{"compound": "GaN (gallium nitride)", "system": "Rh interstitial, charge +1, spin 1, about C3v symmetry, nucleus: Rh with 6 N at 2.22 to 2.43 Å and 6 Ga at 2.29 to 2.61 Å, part of the defect and with the most spin", "method": "PBEsol on HSE06 geometries", "remark": "transition-metal guests' couplings missed their lab check; the orbital term is left out, and may be large", "¹⁰³Rh isotropic hyperfine coupling constant A_iso [MHz]": 32.0, "anisotropic ¹⁰³Rh hyperfine constant b (A∥ = a + 2b) [MHz]": 2.21}
{"compound": "MgO (magnesium oxide)", "system": "Rh on the Mg site, charge -1, spin 1, about Oh symmetry, nucleus: Rh with 6 O at 2.28 Å, part of the defect and with the most spin", "method": "r2SCAN on HSE06 geometries", "remark": "transition-metal guests' couplings missed their lab check; the orbital term is left out, and may be large", "¹⁰³Rh isotropic hyperfine coupling constant A_iso [MHz]": 83.9, "anisotropic ¹⁰³Rh hyperfine constant b (A∥ = a + 2b) [MHz]": 0.00}